slab model of the monoclinic ZrO₂ (001) surface (P21/c, free-standing, 6 cation layers), 2×1 cell, bare, doped with 1 Ti for Zr per 54 Å² cell, dopants in the middle layers
functional: r²SCAN+rVV10
remark: not checked against measurements
solution energy (taking up rutile TiO2 and giving off monoclinic ZrO2): 0.272 eV per Ti
magnitude of the change on doping in the vacuum-level step: 0.06 eV

Pca2_1 HfO₂ (111) slab in vacuum (6 cation layers), polar axis c, with 1 × (OH⁻ added on the positive face and H⁺ added on the negative face), doped with 1 Ti for Hf per 45 Å² cell, dopants in the outermost cation layer at the polarization's positive face
functional: LDA on r²SCAN+rVV10 geometries
remark: not checked against measurements
solution energy (taking up rutile TiO2 and giving off monoclinic HfO2): 0.015 eV per Ti